Calculations on Br8In2Np in No. 12 with r²SCAN+rVV10 yield a ΔH_f of -1.2 eV atom⁻¹.

Calculations on AgAlIn2 in No. 160 with r2SCAN yield a ΔH_f of 0.1 eV atom⁻¹.

With r2SCAN, we obtain for CuRhY2 in No. 11 a ΔH_f of -0.6 eV atom⁻¹.

Calculations on AsPdTb in No. 62 with r2SCAN yield a ΔH_f of -1.3 eV atom⁻¹.

Calculations on CuLa2N2 in No. 139 with r2SCAN yield a ΔH_f of -1.2 eV atom⁻¹.

With r²SCAN+rVV10, we obtain for Li2NpBr6 in P-31m a ΔH_f of -1.7 eV atom⁻¹.

With r²SCAN+rVV10, we obtain for ClF6O2Sb in No. 13 a ΔH_f of -1.7 eV atom⁻¹.

Calculations on C2CoFeLi6O14P2 in No. 6 with r²SCAN+U yield a ΔH_f of -2.2 eV atom⁻¹.